Calculated properties

Within DFT (PBEsol), the ruthenium vacancy defect at the (210)-oriented surface of CsCl-type RuSi terminated by silicon atoms (bulk-truncated surface, most stable termination) (remark: the same calculation in r2SCAN missed its lab check on pure metals' adatoms; this ideal face wouldn't be stable in equilibrium) is found to have a diffusion barrier E_m along [001] of 1.16 eV.
Within DFT (r2SCAN), Ge diffusing by the vacancy mechanism in Ti2N (dititanium nitride) [P42/mnm, No. 136] (substitutional on the Ti site, paired with V_Ti) (remark: not checked against measurements; activation energies built on it missed their lab check) is found to have a diffusion barrier along [001] of 2.85 eV, an upper bound on the 3D migration barrier of 3.22 eV and an energy of the highest solute–vacancy exchange transition state above the lowest-energy solute–vacancy pair of 1.25 eV.
Al hopping between interstitial positions in Ta2C (tantalum hemicarbide) [P-3m1, No. 164] was studied in HSE06 on r2SCAN geometries (remark: not checked against measurements; a hybrid on so coarse a k-mesh is unreliable in a metal), where its migration barrier within the (001) plane equals 3.70 eV.
diffusion of the Co vacancy along the coincidence interface of B20 CoSi(001) with two sheets of graphene (4:15 surface unit cell match, twist angle 15°, graphene strain 0.8% and -3%) was studied in RPBE+D4 (remark: the same calculation in r2SCAN missed its lab check; an idealized interface; not relaxed in its magnetic state; its dispersion energy is unsure; the interface was relaxed in a higher electronic state), where its diffusion barrier along [100] equals 2.47 eV and its diffusion barrier along [010] equals 2.47 eV.
Within hybrid DFT (HSE06), Al hopping between interstitial positions in monoclinic zirconia [P21/c, No. 14] (path: the lowest for long-range travel within one plane, charge +3) (remark: not checked against measurements) is found to have a migration barrier E_m of 2.38 eV, an activation volume for migration (positive when the barrier increases with pressure) of 0.6 Å3, a rate of change of the diffusion barrier with equibiaxial tensile strain in the (001) plane of -87 meV/% and a strain sensitivity of the diffusion (migration) barrier, ∂E_m/∂ε, uniaxial stress along [100], tension positive of 75 meV/%.
Within RPBE on r2SCAN geometries, Al migration by the interstitial mechanism in ZrN [Fm-3m] (remark: not checked against measurements) is found to have a migration barrier in all three dimensions of 1.96 eV and a solution energy at the highest saddle point, relative to bulk Al of 9.89 eV.
the Zr vacancy on Al/Zr-terminated L12 Al3Zr(100) (ideal cut, lowest-energy termination) was studied in DFT (r2SCAN) (remark: this method missed its lab check on pure metals' adatoms; may include the magnetism of the slab's underside; uses lower magnetic states in which it wasn't relaxed), where its diffusion barrier E_m equals 3.07 eV and its diffusion activation energy Q = E_f + E_m, stoichiometric crystal at 300 °C equals 3.70 eV.
Mn migration by the interstitial mechanism in HfZrO4 [Pc] (an ordered alloy, path: the lowest for long-range travel along one line, charge 0) was studied in DFT (PBEsol) (remark: a change of spin could lower the barrier; not checked against measurements), where its migration barrier E_m equals 2.72 eV.
Within RPBE, silicon-on-cobalt-site plus cobalt monovacancy pair in CoSi2 (cobalt disilicide) [Fm-3m, No. 225] (remark: the same calculation in r2SCAN missed its lab check on diffusion in compounds) is found to have a migration barrier E_m of 1.79 eV and an activation energy for diffusion (formation + migration), stoichiometric crystal at 300 °C of 3.21 eV.
Within DFT (r2SCAN), the Al adatom on the Al/Zr-terminated (001) surface of CrB-type ZrAl (unreconstructed) (remark: this method missed its lab check on pure metals' adatoms; may include the magnetism of the slab's underside; no saddle was resolved above the path's highest minimum; the saddle point is unconfirmed; uses lower magnetic states in which it wasn't relaxed; this ideal face wouldn't be stable in equilibrium) is found to have a diffusion barrier E_m along [100] of 0.61 eV and an activation energy for migration across [100] of 1.93 eV.
Within PBEsol on r2SCAN geometries, W hopping between interstitial positions in Ti3SiC2 (titanium silicon carbide) [P63/mmc, No. 194] (remark: not checked against measurements) is found to have a migration barrier within the (001) plane of 0.53 eV and a solution energy at the highest saddle point, relative to bulk W of 3.35 eV.
Within RPBE, diffusion of the Si self-interstitial in bulk tetragonal WSi2 (remark: the same calculation in r2SCAN missed its lab check) is found to have a migration activation energy of 0.40 eV.
Within RPBE, vacancy-assisted diffusion of substitutional vanadium on Al sites in face-centered cubic aluminum (path: the lowest for long-range travel) is found to have a migration barrier E_m of 1.67 eV.
W hopping between interstitial positions in TaSi2 (tantalum disilicide) [P6222, No. 180] was studied in PBEsol on r2SCAN geometries (remark: not checked against measurements), where its migration barrier in all three dimensions equals 1.10 eV and its solution energy at the highest saddle point, relative to bulk W equals 6.81 eV.
the Al vacancy on Au-terminated fluorite AuAl2(100) (ideal cut, lowest-energy termination) was studied in DFT (PBEsol) (remark: the same calculation in r2SCAN missed its lab check on pure metals' adatoms; its lowest form is 2 × Al vacancy plus Al adatom; a lower form of the defect may exist; this ideal face wouldn't be stable in equilibrium), where its diffusion barrier E_m equals 0.63 eV, its diffusion activation energy Q = E_f + E_m, stoichiometric crystal at 300 °C equals 1.00 eV, its migration barrier counted from the lowest metastable state on its path equals 0.45 eV and its saddle-point energy relative to the unreconstructed defect equals 0.50 eV.
Pt migration by the interstitial mechanism in TiSi2 [Fddd] (axes a < b < c) was studied in optB86b-vdW on r2SCAN geometries (remark: not checked against measurements), where its migration barrier in all three dimensions equals 1.17 eV and its solution energy at the highest saddle point, relative to bulk Pt equals 2.69 eV.
Al diffusing by the vacancy mechanism in Ta (tantalum) [Im-3m, No. 229] (substitutional on the Ta site, paired with V_Ta) was studied in PBEsol on r2SCAN geometries (remark: not checked against measurements), where its migration barrier in all three dimensions equals 0.86 eV, its energy of the highest solute–vacancy exchange transition state above the lowest-energy solute–vacancy pair equals 0.70 eV and its solute–vacancy binding enthalpy at 0 K (positive when the pair is bound) equals 0.38 eV.
Ni hopping between interstitial positions in Nb2N (diniobium nitride) [P-31m, No. 162] was studied in RPBE on r2SCAN geometries (remark: not checked against measurements), where its migration barrier within the (001) plane equals 1.44 eV, its migration barrier in all three dimensions equals 2.41 eV and its solution energy at the highest saddle point, relative to bulk Ni equals 4.59 eV.
Within RPBE, diffusion of the interstitial O along the coincidence interface of Al3Sc(111) with Ti-terminated TiN(111) (1:4 surface unit cells, twist angle 0°, in-plane strain in TiN of -3.4% and -3.4%) (remark: the same calculation in r2SCAN missed its lab check; an idealized interface) is found to have a diffusion barrier along [10-1] of 0.68 eV, a diffusion barrier along [-12-1] of 0.68 eV, a minimum migration barrier over directions, relative to the bulk value of 0.16 eV and a migration barrier in the easiest direction minus the bulk's, plus the segregation energy of -0.22 eV.
B hopping between interstitial positions in c-silicon (path: the lowest for long-range travel, charge -1) was studied in DFT (PBEsol), where its migration barrier E_m equals 0.69 eV.
Within DFT (r2SCAN), vacancy-assisted diffusion of substitutional C on O sites in HfO2 (hafnium oxide) [Pca21, No. 29] (path: the lowest for long-range travel along one line, charge -2) (remark: not checked against measurements) is found to have a migration barrier E_m of 3.04 eV.
Within DFT (PBEsol), the Al adatom on Al-terminated C2/m CuAl(11-1) (top atoms shifted to the lowest form found in the cut's own cell, cell with β = 125°) (remark: the same calculation in r2SCAN missed its lab check on pure metals' adatoms; its lowest form is Al vacancy plus 2 × Al adatom; a lower form of the defect may exist; this form of the face wouldn't be stable in equilibrium; the path runs obliquely to this direction) is found to have a diffusion barrier E_m along [1-10] of 0.72 eV, a migration energy barrier E_m along [1-10] with respect to the path's lowest metastable configuration of 0.45 eV, an activation energy for migration across [1-10] of 0.72 eV and an E_m across [1-10] (from the lowest metastable state on the path) of 0.45 eV.
Cu diffusing by the vacancy mechanism in AlCTi2 [P63/mmc, No. 194] (substitutional on the Al site, paired with V_Al) was studied in RPBE on r2SCAN geometries (remark: not checked against measurements; activation energies built on it missed their lab check), where its migration barrier within the (001) plane equals 0.86 eV and its energy of the highest solute–vacancy exchange transition state above the lowest-energy solute–vacancy pair equals 0.36 eV.
Within optB86b-vdW on r2SCAN geometries, Ta hopping between interstitial positions in MoSi2 (molybdenum disilicide) [I4/mmm, No. 139] (remark: not checked against measurements) is found to have a migration barrier within the (001) plane of 1.55 eV, an upper bound on the 3D migration barrier of 3.29 eV, an energy of the true interstitial relative to the lowest-energy configuration, in which it occupies a host site of 0.29 eV and a migration barrier for purely interstitial diffusion, without occupying a host lattice site of 1.30 eV.